Computed values

Experimentally, Pb2Bi2Se5 (P-3m1) has a = 4.22, c = 16.42 Å (Pb2Bi2Se5 type). When trigonal Pb2Bi2Se5 (P-3m1, no. 164) is calculated with rev-vdW-DF2, the cell parameter a is 4.249 angstrom, the unit-cell parameter c is 16.76 angstrom, the calculated density is 7.775 g/cm^3 and the nearest-neighbor distance averaged over all atoms is 2.984 angstrom.